According to DFT (PBE), YAlTaNbO8 (P2) (remark: doubtful: the cell and its end members may not have kept one structure) has a ΔH_mix relative to Y2TaNbO8 (P2) and Al2TaNbO8 (P2) of 64.57 meV per atom.